La3YNi4O10 (No. 6) by DFT-PBEsol => Hill shear modulus 60.46 GPa, E_Hill 159.4 GPa, maximum zone-centre vibrational frequency of the computational cell 599.2 1/cm, mixing enthalpy with respect to P42/m La2Ni2O5 and P42/m Y2Ni2O5 6.328 meV per atom, Poisson's ratio (Hill) 0.318, longitudinal wave velocity of the polycrystalline aggregate 5.821 km/s
BaAgSi (No. 194) by PET-OMAD-S (machine-learned potential) => Hill shear modulus 19.13 GPa, E_Hill 50.69 GPa, elastic constant C11 81.58 GPa, elastic constant C12 48.43 GPa, elastic constant C13 29.61 GPa, elastic constant C33 64.63 GPa
LaScZrPt2 (No. 22) by PET-OMat-S (machine-learned potential) => Hill shear modulus 23.38 GPa, E_Hill 65.13 GPa, Poisson's ratio (Hill) 0.393, longitudinal wave velocity of the polycrystalline aggregate 3.749 km/s, transverse elastic wave velocity in the polycrystal 1.576 km/s, Debye temperature derived from elastic moduli 185.3 K
SrAuSbTe3 (P21/m) by DFT-PBEsol => Hill shear modulus 17.23 GPa, E_Hill 44.53 GPa, Poisson's ratio (Hill) 0.292, longitudinal wave velocity of the polycrystalline aggregate 2.854 km/s, transverse elastic wave velocity in the polycrystal 1.547 km/s